Calculated properties

HCOOH* → HCOO* + H* on Ru(101̄5) precovered with 2.2 tmm nm⁻², 1.35 nm² cell, tmm: trimethylenemethane; optB88-vdW//rev-vdW-DF2 (remark: the same calculation in rev-vdW-DF2 missed its lab check on clean surfaces' barriers; the layer rearranges into a lower form than its reference; an adsorbed state may be short-lived; the layer has a lower arrangement that the search missed; the barrier may be too high, as the path starts above the reactants' lowest state; counts from the reactant's rearranged layer; the top may be too high, as its layer is in a higher form than the reactant's; the search may have missed a lower arrangement of the layer); transition-state energy relative to the adsorbed reactant: 0.64 eV
CH₃NH₂* → CH₃* + NH₂* on Al/Ru-terminated RuAl(110); r2SCAN+rVV10//rev-vdW-DF2 (remark: the same calculation in rev-vdW-DF2 missed its lab check; the slab's lower magnetic state isn't used); transition-state energy relative to the adsorbed reactant: 2.13 eV; transition-state energy relative to the gas-phase reactant: 0.77 eV
elementary step HCOOH* → CHOH* + O* on CH₂CHCH₂-covered Mo(321) with 2.7 preadsorbed CH₂CHCH₂ per nm², 1.11 nm² cell; RPBE//rev-vdW-DF2; transition-state energy relative to the adsorbed reactant: 0.23 eV; E_TS − E(separately adsorbed products): 1.16 eV; E_TS(covered) − E_TS(clean), both relative to the gas phase: 0.01 eV
reaction CoCp2* → Co(Cp)* + (Cp)* on Co/Si-terminated CoSi(100) precovered with 14.1 Si per nm², 1.56 nm² cell; RPBE//rev-vdW-DF2 (remark: DFT didn't follow the whole path); transition-state energy relative to the adsorbed reactant: 1.82 eV; transition-state energy relative to the gas-phase reactant: 1.42 eV